Q: What does rev-vdW-DF2 give for the reaction Ru(acac)3(g) + 45/16 Al(CH3)3(g) → Ru(s) + 45/16 Al(acac)(CH3)2(g) + 3/8 CHCCHCO(g) + 9/4 CH4(g) (acac: acetylacetonate) (remark: this method missed its lab check, putting depositions too far uphill)?
A: The electronic contribution to the reaction energy is -6.35 eV, the Gibbs free energy change at 200 °C for gaseous reactants and products each at 1 bar is -7.12 eV, the Gibbs free energy change at 300 °C for gaseous reactants and products each at 1 bar is -7.28 eV and the Gibbs free energy change at 400 °C for gaseous reactants and products each at 1 bar is -7.44 eV.

Task: estimate the HSE06 result for the point defect Os(Si) in low quartz (silica) (charge +2, spin 1, about C2 symmetry, nucleus: O with 1 Si at 1.72 Å and 1 Os at 1.77 Å, 1.77 Å from the atom with the most spin, mean of 2 alike) (remark: the ground state is unsure).
Answer: atomic p spin population ρ_p (PAW sphere) 0.139 electrons

Q: What does HSE06-D3(BJ)//r²SCAN+rVV10 with a ωB97M-V cluster correction give for the etch step (*N)2(*NH)Si(OH) + H2O(g) + NH3(g) → (*N)(*NH)Si(OH)2 + *NH + NH3(g) (H2O breaking the Si-N back bond (to *N), with NH3 as the proton's relay) on β-Si3N4(0001) with 6.0 NH2 and 6.0 NH per nm² (1.50 nm² cell) (remark: r2SCAN+rVV10 missed its lab check on barriers)?
A: The energy barrier from the adsorbed reactants to the transition state is 2.42 eV, the E_TS (relative to separated reactants) is 1.55 eV, the E_a,rev (from adsorbed products) is 0.90 eV and the effective barrier (largest energy rise from an earlier to a later state along the pathway, including desorption) is 2.42 eV.

Q: What does r²SCAN-D4/SMD//B3LYP-D4 give for the S(O)2(OH)(OOH) + Ge(OH)3(SiH3) reaction yielding H2SO4 + Ge(OH)3(OSiH3) in water (1 mol dm⁻³ in pure water, undissociated forms, no explicit solvent) (remark: checked against only a few measurements)?
A: The ΔG at 25 °C is -451.5 kJ/mol.

Q: What does ωB97X-D3(BJ) give for the proton-transfer transition state of the gas-phase ligand exchange IrCl3 + HN(CH3)2 → Ir(N(CH3)2)Cl2 + HCl (on the S = 0 spin surface)?
A: The length of the breaking Ir–Cl bond is 2.45 angstrom, the Mayer bond order of the breaking Ir–Cl bond is 0.40, the length of the breaking H–N bond is 2.09 angstrom, the Mayer bond order of the breaking H–N bond is 0.06, the forming Ir–N bond length is 1.95 angstrom and the Mayer bond order (MBO) of the Ir–N bond being formed is 0.98.

Task: estimate the LAK on r²SCAN geometries result for an O atom (bonded to 2 In and 1 Ga; 3.64 Å from the defect) at interstitial H (charge -1; as H on metal; nearest metals Zn at 1.6 Å, In at 1.9 Å, In at 2.8 Å, Ga at 3.1 Å and In at 3.4 Å) in amorphous In-Ga-Zn oxide (In:Ga:Zn = 3:2:1) (remark: such values missed their lab check; a learned potential made the glass; usually not the lowest form at this charge; includes a lasting rearrangement of the glass).
Answer: ¹⁷O quadrupolar coupling constant C_Q 4.55 MHz

Task: estimate the harmonic transition-state theory on optB88-vdW//rev-vdW-DF2 result for the reaction Al(CH3CH(CH2)CH3)Cl2* → Al(CH3CH(CH2)CH3)Cl* + Cl* on Al/Cu-terminated η2-CuAl(001) (axes b < c < a) (remark: the same calculation in rev-vdW-DF2 missed its lab check on barriers).
Answer: base-10 logarithm of the forward reaction rate constant in s⁻¹ at 200 °C 7.0, base-10 logarithm of the forward reaction rate constant in s⁻¹ at 300 °C 8.0, base-10 logarithm of the forward reaction rate constant in s⁻¹ at 400 °C 8.8, log10 of the reverse reaction rate per site in s⁻¹ at unit coverages and 300 °C 9.2 and log10 of the probability of reaction per surface impingement from the gas at 300 °C 0.0

Q: What does HSE06 give for P on O's site in wurtzite ZnO (space group P63mc) (net spin 1 μB at charge +4 and 0 μB at charge +3) (remark: it has rearranged away from the named sites; one charge is never the lowest (negative U); the same atoms are lower as another defect; an unsure charge correction; one vibration describes it poorly; such barriers missed their lab check, and real ones can be far lower)?
A: The ΔE_b for e⁻ capture (Marcus), initial charge state +4 is 0.09 eV, the classical hole trapping barrier from configuration-coordinate potential energy curves, defect charge +3 before capture is 0.02 eV and the Marcus barrier for hole capture in charge state +3 is 0.01 eV.

Task: estimate the r²SCAN+rVV10 result for a T-phase (P42/nmc) ZrO2 (101) film with 6 layers of metal ions and vacuum on both sides (indexed on a 3.6 × 3.6 × 5.2 Å cell, bare, doped with 1 Nb for Zr and 1 N for O per 45 Å² cell, dopants in the middle layers) (remark: not checked against measurements).
Answer: average change in bond vectors upon doping, cation layer 1 counted inward from the surface, mean over both sides 0.05 angstrom, average change in bond vectors upon doping, cation layer 2 counted inward from the surface, mean over both sides 0.06 angstrom and average change in bond vectors upon doping, cation layer 3 counted inward from the surface, mean over both sides 0.12 angstrom

Q: What does PBEsol ΔSCF on HSE06 geometries give for an O atom (bonded to 1 Al at 1.76 Å, 1 Zn at 2.00 Å and 1 In at 2.11 Å; 2.4 Å from the defect's centre; 1.8 Å into the amorphous InGa3Zn2O8 from the interface) at N on O's site with added H (charge +4; spin moment 2 μB; 0.4 Å into the amorphous InGa3Zn2O8 from the interface) in a stack of amorphous Al2O3 on amorphous InGa3Zn2O8 (remark: atoms' shifts narrowly missed their lab check; one small model of the interface; the mean of any spin-split line; includes a wider rearrangement of the stack; an unsure alignment)?
A: The O 1s core-level shift with respect to the mean binding energy in the interior of a-InGa3Zn2O8 without the defect is 0.00 eV.

Task: estimate the HSE06 on r²SCAN geometries result for interstitial Li at the C core of the basal 90° Shockley partial in SiC (space group P63mc) (4H polytype, Burgers vector 1/3⟨1-100⟩, line along ⟨11-20⟩, glide plane (0001), core structure: glide set, with the double-period reconstruction, one defect per 12.3 Å of line) (remark: not checked against measurements).
Answer: stable q (core site, E_F − E_V = E_g/2) 1 e, lowest-formation-energy charge state in the bulk crystal, E_F at midgap 1 e and Fermi level above the bulk VBM at which the defect at the core changes between charge states +1 and -1 2.60 eV

Q: What does r²SCAN on r²SCAN+rVV10 geometries give for a surface O atom (bonded to 2 Hf, and to Ta of the adsorbate; 0.1 Å below the adsorbate-free surface's top heavy atom) beside the adsorbed product of the step O-H* + Ta(NMe2)5 → O-Ta(NMe2)4* + HNMe2 on hydroxylated (001) face of monoclinic-phase HfO2 bearing 7.6 bridging OH groups per square nanometer (at a coverage of 0.95/nm²) (remark: the product may have lower forms)?
A: The ground-state Bader charge of O is -1.24 e and the q_Bader(O) with the core hole (hole charge included) is -0.77 e.

Q: What does rev-vdW-DF2 give for TaCp2 adsorbed on N-terminated ε-TaN(10-11)?
A: The shortest Ta–N bond length between adsorbate and surface is 2.09 angstrom, the shortest adsorbate-surface Ta-Ta bond length is 2.87 angstrom, the shortest C–Ta bond length between adsorbate and surface is 2.34 angstrom, the shortest C–N bond length between adsorbate and surface is 1.48 angstrom, the longest tantalum-carbon bond length in the adsorbate is 2.52 angstrom and the length of the longest C-C bond within the adsorbed species is 1.59 angstrom.

Q: What does G0W0@ωB97X-D3(BJ)//ωB97X-D3(BJ) give for gaseous MoBr2 (name: molybdenum dibromide) (remark: not checked against measurements)?
A: The vertical ionization energy from occupied level 7 (counted from the HOMO, degenerate levels as one) is 11.7 eV, the vertical ionization energy from occupied level 8 (counted from the HOMO, degenerate levels as one) is 11.9 eV, the vertical ionization energy from occupied level 9 (counted from the HOMO, degenerate levels as one) is 12.0 eV, the vertical ionization energy from occupied level 10 (counted from the HOMO, degenerate levels as one) is 12.4 eV, the vertical ionization energy from occupied level 11 (counted from the HOMO, degenerate levels as one) is 12.8 eV and the vertical ionization energy from occupied level 12 (counted from the HOMO, degenerate levels as one) is 23.6 eV.

Q: What does HSE06-D3(BJ)//r²SCAN+rVV10 give for the reaction O-SiH(NMe2)2* + H2O → O-SiH(NMe2)(OH)* + HNMe2 (co-reactant's ligand exchange; following O-H* + SiH(NMe2)3 → O-SiH(NMe2)2* + HNMe2; the grafted Si is bonded to one O of the surface) on α-Al2O3(0001) bearing 15.3 bridging OH per nm² (hydroxylated) (cell area 1.37 nm²) (remark: r2SCAN+rVV10 missed its lab check on barriers; a higher saddle may lie on the way)?
A: The E_a (from the adsorbed state) is 2.01 eV, the energy of the transition state with respect to the infinitely separated reactants is 1.35 eV and the activation barrier for the reverse reaction, starting from the adsorbed products is 2.65 eV.

Task: estimate the r²SCAN+rVV10 result for the band of the O-H stretch of hydrogen-bonded OH bonded to two Zr (the higher in wavenumber of 2 such; 2 modes per cell) at the reacting site after the step O-H* + SiMe3(NMe2) → O-SiMe3* + HNMe2 on hydroxylated monoclinic ZrO2(001), with 7.5 bridging OH per nm² (1.1 nm² cell) (remark: not checked against measurements; the product may have lower forms).
Answer: I_IR per cell (E ⊥ surface) 2.3 km/mol